DFT results

compound; system; method; remark; result
hydroxylated m-ZrO2(-111), 4.5 bridging OH groups per nm²; ordered monolayer of the silanetriol C18H40O3Si (O-H* + R-Si(OH)3 → O-Si(OH)2R* + H2O, R = octadecyl); BEEF-vdW on rev-vdW-DF2 geometries; "this kind of calculation missed its lab check; the silanes aren't cross-linked; at one density or more, includes a rearrangement of the surface; at one density or more, protons moved, so the layer isn't quite the equation's product"; grafting density σ with the lower energy per molecule (tested at 2.25 and 4.51) 2.25 molecules/nm²
bare (100) surface of TiN; ordered monolayer of the phosphonic acid C7H9O3P (R-PO(OH)2 → RPO3H* + ½ H2, R = benzyl); rev-vdW-DF2; this kind of calculation missed its lab check; surface density that minimises the energy per adsorbed molecule (3.2, 3.74 and 4.48 compared) 3.74 molecules/nm²
adsorbate-free Al(111) surface; ordered monolayer of the carboxylic acid C13H10O2 (R-COOH → RCOO* + ½ H2, R = biphenyl-4-yl); BEEF-vdW on rev-vdW-DF2 geometries; this kind of calculation missed its lab check; surface density that minimises the energy per adsorbed molecule (3.63, 4.15 and 4.84 compared) 4.15 molecules/nm²
clean α-Al2O3(1-102) surface; ordered monolayer of the phosphonic acid C12H27O3P (R-PO(OH)2 → RPO3H* + H*, R = dodecyl, H* on a surface anion); optB88-vdW on rev-vdW-DF2 geometries; "this kind of calculation missed its lab check; at one density or more, protons moved, so the layer isn't quite the equation's product"; grafting density σ with the lower energy per molecule (tested at 2.74 and 4.11) 4.11 molecules/nm²
bare (100) surface of MgO; ordered monolayer of C6H6O (R-OH → RO* + H*, R = phenyl, H* on a surface anion); optB88-vdW on rev-vdW-DF2 geometries; "this kind of calculation missed its lab check; at one density or more, protons moved, so the layer isn't quite the equation's product"; surface density that minimises the energy per adsorbed molecule (3.25, 3.79 and 4.55 compared) 3.25 molecules/nm²
H-passivated diamond(111) surface, with every outermost C atom capped by one H; ordered monolayer of the alkene C14H28 (C-H* + R-CH=CH2 → C-CH2CH2R*, R = dodecyl); rev-vdW-DF2; this kind of calculation missed its lab check; surface density that minimises the energy per adsorbed molecule (3.65, 4.56 and 5.21 compared) 4.56 molecules/nm²
adsorbate-free Ni(111) surface; ordered monolayer of the alcohol C4H10O (R-OH → RO* + ½ H2, R = butyl); BEEF-vdW on rev-vdW-DF2 geometries; this kind of calculation missed its lab check; surface density that minimises the energy per adsorbed molecule (3.85, 4.81 and 5.5 compared) 4.81 molecules/nm²
adsorbate-free Ta(110) surface; ordered monolayer of the thiol C6HF5S (R-SH → RS* + ½ H2, R = pentafluorophenyl); BEEF-vdW on rev-vdW-DF2 geometries; "this kind of calculation missed its lab check; at one density or more, a packing with broken molecules is lower, so the layer may not last; at one density or more, a ring has leant over, and binds through its carbons"; surface density that minimises the energy per adsorbed molecule (3.26, 3.72 and 4.35 compared) 3.72 molecules/nm²
bare rutile SnO2(110); ordered monolayer of the carboxylic acid C7H6O2 (R-COOH → RCOO* + H*, R = phenyl, H* on a surface anion); r2SCAN+rVV10 on rev-vdW-DF2 geometries; "this kind of calculation missed its lab check; sensitive to the slab's thickness"; surface density that minimises the energy per adsorbed molecule (2.33, 3.11 and 4.66 compared) 2.33 molecules/nm²
bare anatase TiO2(101); ordered monolayer of the carboxylic acid C12H22O2 (R-COOH → RCOO* + H*, R = undec-10-enyl, H* on a surface anion); rev-vdW-DF2; this kind of calculation missed its lab check; surface density that minimises the energy per adsorbed molecule (2.58, 3.45 and 5.17 compared) 3.45 molecules/nm²
bare Ag(111); ordered monolayer of C6H6O (R-OH → RO* + ½ H2, R = phenyl); rev-vdW-DF2; this kind of calculation missed its lab check; surface density that minimises the energy per adsorbed molecule (3.47, 3.97 and 4.63 compared) 4.63 molecules/nm²
adsorbate-free Pt(111) surface; ordered monolayer of the amine C6H7N (R-NH2 → RNH2*, R = phenyl); BEEF-vdW on rev-vdW-DF2 geometries; "this kind of calculation missed its lab check; at one density or more, not every molecule is bonded to the surface"; surface density that minimises the energy per adsorbed molecule (3.75, 4.28 and 5 compared) 4.28 molecules/nm²
unmodified HfO2(001) in the monoclinic phase; ordered monolayer of the sulfonic acid C6H6O3S (R-SO3H → RSO3* + H*, R = phenyl, H* on a surface anion); BEEF-vdW on rev-vdW-DF2 geometries; "this kind of calculation missed its lab check; at one density or more, includes a rearrangement of the surface"; grafting density σ with the lower energy per molecule (tested at 2.53 and 3.79) 2.53 molecules/nm²
adsorbate-free Rh(111) surface; ordered monolayer of the carboxylic acid C13H10O2 (R-COOH → RCOO* + ½ H2, R = biphenyl-4-yl); rev-vdW-DF2; this kind of calculation missed its lab check; surface density that minimises the energy per adsorbed molecule (3.22, 4.02 and 4.6 compared) 4.60 molecules/nm²
bare (100) surface of TiC; ordered monolayer of the thiol C6H6S (R-SH → RS* + ½ H2, R = phenyl); rev-vdW-DF2; this kind of calculation missed its lab check; surface density that minimises the energy per adsorbed molecule (3.06, 3.57 and 4.29 compared) 3.06 molecules/nm²
α-quartz SiO2(0001) with 9.7 geminal silanols per nm²; ordered monolayer of the aminosilane C15H36N2Si (O-H* + R-SiMe2(NMe2) → O-SiMe2R* + HNMe2, R = 11-aminoundecyl); r2SCAN+rVV10 on rev-vdW-DF2 geometries; this kind of calculation missed its lab check; surface density that minimises the energy per adsorbed molecule (1.95, 2.44 and 3.25 compared) 1.95 molecules/nm²
adsorbate-free Ir(111) surface; ordered monolayer of the thiol C11H25NS (R-SH → RS* + ½ H2, R = 11-aminoundecyl); optB88-vdW on rev-vdW-DF2 geometries; this kind of calculation missed its lab check; surface density that minimises the energy per adsorbed molecule (3.93, 4.49 and 5.24 compared) 3.93 molecules/nm²
pristine Ta-terminated θ-TaN (0001) surface; ordered monolayer of the phosphonic acid C12H27O3P (R-PO(OH)2 → RPO3H* + ½ H2, R = dodecyl); r2SCAN+rVV10 on rev-vdW-DF2 geometries; "this kind of calculation missed its lab check; at one density or more, a head's P has sunk onto the metal, so it's no plain phosphonate; at one density or more, a packing with broken molecules is lower, so the layer may not last; at one density or more, a proton has passed between the heads, so the equation gives their average form; at one density or more, a packing that reacted further is lower, so the layer may not last"; surface density that minimises the energy per adsorbed molecule (3.36, 3.84 and 4.48 compared) 3.84 molecules/nm²
bare (110) surface of RuAl; ordered monolayer of the carboxylic acid C13H10O2 (R-COOH → RCOO* + ½ H2, R = biphenyl-4-yl); BEEF-vdW on rev-vdW-DF2 geometries; "this kind of calculation missed its lab check; r2SCAN+rVV10's magnetism here may be an artefact"; grafting density σ with the lower energy per molecule (tested at 3.19 and 3.99) 3.99 molecules/nm²
OH-saturated 4H-SiC(0001), each outermost Si carrying one OH; ordered monolayer of the aminosilane C15H35NSi (O-H* + R-SiMe2(NMe2) → O-SiMe2R* + HNMe2, R = undecyl); rev-vdW-DF2; "this kind of calculation missed its lab check; on the hexagonally stacked one of this polytype's two terraces; at one density or more, the reference surface relaxed to a lower form"; surface density that minimises the energy per adsorbed molecule (2.04, 2.44 and 3.05 compared) 2.04 molecules/nm²
bare hexagonal La2O3(0001); ordered monolayer of the carboxylic acid C13H26O2 (R-COOH → RCOO* + H*, R = dodecyl, H* on a surface anion); optB88-vdW on rev-vdW-DF2 geometries; "this kind of calculation missed its lab check; at one density or more, includes a rearrangement of the surface"; surface density that minimises the energy per adsorbed molecule (2.99, 3.74 and 4.99 compared) 3.74 molecules/nm²
unpassivated tetragonal W2N(001) slab with the β-Mo2N structure; ordered monolayer of the carboxylic acid C5H10O2 (R-COOH → RCOO* + ½ H2, R = butyl); rev-vdW-DF2; this kind of calculation missed its lab check; grafting density σ with the lower energy per molecule (tested at 3.64 and 5.46) 3.64 molecules/nm²
adsorbate-free Nb(110) surface; ordered monolayer of the amine C12H27N (R-NH2 → RNH2*, R = dodecyl); r2SCAN+rVV10 on rev-vdW-DF2 geometries; this kind of calculation missed its lab check; surface density that minimises the energy per adsorbed molecule (3.72, 4.34 and 5.21 compared) 3.72 molecules/nm²
clean β-Ga2O3(010); ordered monolayer of the thiol C12H26S (R-SH → RS* + H*, R = dodecyl, H* on a surface anion); r2SCAN+rVV10 on rev-vdW-DF2 geometries; "this kind of calculation missed its lab check; at one density or more, includes a rearrangement of the surface"; surface density that minimises the energy per adsorbed molecule (1.46, 2.91 and 4.37 compared) 1.46 molecules/nm²